DFT results

Q: What does rev-vdW-DF2 with spin-orbit coupling give for a 4-layer stack of H-MoTe2 in AbA CaC AcA CbC stacking (sites lettered from the bottom, anions in capitals) (remark: not checked against measurements)?
A: The mean electrostatic potential at layer 2's atoms minus layer 1's (from the bottom) is 63.6 mV, the mean electrostatic potential at layer 3's atoms minus layer 2's (from the bottom) is 0.0 mV and the mean electrostatic potential at layer 4's atoms minus layer 3's (from the bottom) is -63.6 mV.